Crystal, Space group, System, Method, Computed smallest direct gap [eV]
Na2Au2SnPbO4, C2, on the lattice of Ag2Au2SnPbO4, hybrid DFT (HSE06), 2.258